According to hybrid DFT (HSE06), ZrTi$_2$Se$_5$Te [P3m1] (-3% (0001) biaxial strain) has a density of states within about 0.2 eV of the Fermi level of 0.146 states/eV per atom. According to rev-vdW-DF2, AsSeCl [P2$_1$/m] has a calculated smallest direct gap of 1.138 eV. At the DFT-PBEsol level, MnGe4Se5 [I4] (remark: not the ground state; without LO-TO splitting) shows a highest zone-center phonon frequency of 159 cm-1. At the DFT-PBEsol level, Zr5NbC5 [C2/m] shows a formation energy of -0.8 eV/atom. According to optPBE-vdW, IrRu$_2$Ti$_3$ [I4/mmm] has a density of states within about 0.4 eV of the Fermi level of 0.986 states/eV per atom. At the rMS-RPBEl level, Pt$_5$Se$_8$Te$_2$ [P3m1] shows a density of states within about 0.4 eV of the Fermi level of 0.296 states/eV per atom. At the DFT (r2SCAN) level, Zn$_4$Sc$_3$Si$_4$ [Immm] (-1.2% uniaxial deformation along [010]) shows a volume of 16 Å³/atom. At the MS-PBEl level, Pd$_4$MnZr$_3$ [P4/mmm] shows a density of states within about 0.2 eV of the Fermi level of 0.572 states/eV per atom. At the rev-vdW-DF2 level, antimony(III) oxide [P2$_1$/m] (remark: doubtful) shows a hole mass (harmonic mean over directions) of 1.333 m_e. At the MACE-MPA-0 (machine-learned potential) level, CoAg2Cu3 [P3m1] shows a bulk modulus of 114 GPa. At the MACE-MPA-0 (machine-learned potential) level, AlPtCr [P6$_3$/mmc] (remark: not the ground state) shows an elastic constant C44 of 41.57 GPa, a Poisson's ratio (Hill average) of 0.317, a longitudinal speed of sound in a polycrystal of 4.662 km/s, a transverse speed of sound in a polycrystal of 2.414 km/s and an elastic Debye temperature of 326.3 K. At the rSCAN level, BeAg2SnTe3S [P1] shows a calculated smallest direct gap of 0.774 eV. According to DFT (r2SCAN), RuV$_7$ [Im-3m] has a bulk modulus of 216 GPa. According to DFT (r2SCAN), Zn$_4$Hg$_3$CdSe$_8$ [P3m1] (+0.8% (10-10) biaxial strain) has a calculated smallest direct gap of 0.155 eV. At the DFT-PBEsol level, Ga2S3 [Cm] (-0.8% uniaxial strain along [001]) (remark: doubtful) shows a hole mass (harmonic mean over directions) of 1.046 m_e. At the DFT (r2SCAN) level, AgLa$_5$S$_8$ [I-4] (-0.8% (100) biaxial strain) (remark: doubtful) shows a hole mass (harmonic mean over directions) of 1.129 m_e.